{"formula": "Sc3Ni4As4", "sg": "Immm", "xc": "r2SCAN meta-GGA", "(ρλ)_max (worst transport axis) [×10⁻¹⁶ Ω m²]": 37.9}
{"formula": "Ti8NiRh3", "sg": "P4/mmm", "xc": "r2SCAN meta-GGA", "(ρλ)_max (worst transport axis) [×10⁻¹⁶ Ω m²]": 37.5}
{"formula": "LiTa2H6", "sg": "C2/m", "xc": "r2SCAN meta-GGA", "(ρλ)_max (worst transport axis) [×10⁻¹⁶ Ω m²]": 853}
{"formula": "La2Ru2I", "sg": "P63/mmc", "xc": "r2SCAN+rVV10", "(ρλ)_max (worst transport axis) [×10⁻¹⁶ Ω m²]": 428, "current spin polarization [%]": -22}
{"formula": "Ba3In4Sn2", "sg": "C2/m", "xc": "r2SCAN meta-GGA", "(ρλ)_max (worst transport axis) [×10⁻¹⁶ Ω m²]": 89.4}
{"formula": "Zr2TiRu5B2", "sg": "P4/mbm", "xc": "r2SCAN meta-GGA", "(ρλ)_max (worst transport axis) [×10⁻¹⁶ Ω m²]": 17.5}
{"formula": "CaLa2P2", "sg": "P4/mbm", "xc": "r2SCAN+rVV10", "(ρλ)_max (worst transport axis) [×10⁻¹⁶ Ω m²]": 62.0}
{"formula": "MgIn5Sn", "sg": "P4/mmm", "xc": "r2SCAN meta-GGA", "(ρλ)_max (worst transport axis) [×10⁻¹⁶ Ω m²]": 11.0}
{"formula": "VMo2", "sg": "I4/mmm", "xc": "r2SCAN meta-GGA", "(ρλ)_max (worst transport axis) [×10⁻¹⁶ Ω m²]": 8.49}
{"formula": "Mg2Au4Ga", "sg": "C2/m", "xc": "r2SCAN meta-GGA", "(ρλ)_max (worst transport axis) [×10⁻¹⁶ Ω m²]": 17.1}
{"formula": "Pt3B2", "sg": "R-3c", "xc": "r2SCAN meta-GGA", "(ρλ)_max (worst transport axis) [×10⁻¹⁶ Ω m²]": 20.8}
{"formula": "InGa3", "sg": "P63/mmc", "xc": "r2SCAN meta-GGA", "(ρλ)_max (worst transport axis) [×10⁻¹⁶ Ω m²]": 8.04}
{"formula": "Zr2Zn", "sg": "I4/mcm", "xc": "r2SCAN meta-GGA", "(ρλ)_max (worst transport axis) [×10⁻¹⁶ Ω m²]": 20.1}
{"formula": "La2AgSn8", "sg": "P4/mmm", "xc": "r2SCAN meta-GGA", "(ρλ)_max (worst transport axis) [×10⁻¹⁶ Ω m²]": 16.3}
{"formula": "Yb3Sn5", "sg": "Cmcm", "xc": "r2SCAN meta-GGA", "(ρλ)_max (worst transport axis) [×10⁻¹⁶ Ω m²]": 35.2}
{"formula": "CaMgAuGa", "sg": "Cmc21", "xc": "r2SCAN meta-GGA", "(ρλ)_max (worst transport axis) [×10⁻¹⁶ Ω m²]": 23.5}